formula & space group & theory & result \\
\hline
monoclinic NpAuI$_{6}$ & C2/m & r2SCAN+rVV10 & electrons per atom (filled shells, Au 5d) 9.6; band centre from the Fermi level (filled shells, Au 5d) -3.97 eV; electrons per atom (filled shells, Np 6d) 2.3; electrons per atom (filled shells, Np 5f) 4.0; band centre from the Fermi level (filled shells, Np 5f) -1.46 eV; electrons per atom (filled shells, I 5p) 5.1 \\
monoclinic LiSr$_{2}$AlC$_{4}$N$_{8}$ & C2/c & r²SCAN & electrons per atom (filled shells, Al 3p) 0.9; band centre from the valence band top (filled shells, Al 3p) -5.61 eV; electrons per atom (filled shells, C 2p) 1.9; band centre from the valence band top (filled shells, C 2p) -4.62 eV; electrons per atom (filled shells, N 2p) 4.1; band centre from the valence band top (filled shells, N 2p) -3.15 eV \\
Ta4NiGe & P4/mcc & r²SCAN & electrons per atom (filled shells, Ta 5d) 4.0; band centre from the Fermi level (filled shells, Ta 5d) -2.32 eV; electrons per atom (filled shells, Ni 3d) 8.6; band centre from the Fermi level (filled shells, Ni 3d) -3.07 eV; electrons per atom (filled shells, Ge 4s) 1.2; band centre from the Fermi level (filled shells, Ge 4s) -10.00 eV \\
monoclinic Cu$_{3}$Pb$_{2}$B$_{4}$O$_{11}$ & P2/c & r2SCAN+U & electrons per atom (filled shells, Pb 6s) 1.8; band centre from the valence band top (filled shells, Pb 6s) -5.93 eV; electrons per atom (filled shells, Pb 6p) 1.0; band centre from the valence band top (filled shells, Pb 6p) -3.21 eV; electrons per atom (filled shells, Cu 3d) 9.2; band centre from the valence band top (filled shells, Cu 3d) -3.52 eV \\